Ir2CoTa (#123), iridium-193 Mössbauer spectra by r2SCAN meta-GGA → Ir quadrupole splitting 2.14 mm/s, zz component of the Ir electric-field-gradient tensor in its principal axis system 13.8 ×10²¹ V/m², EFG asymmetry parameter η at the Ir site 0.16
K2AgCoF6 (C2/m) by r2SCAN+U → cell volume per atom 15.0 Å³/atom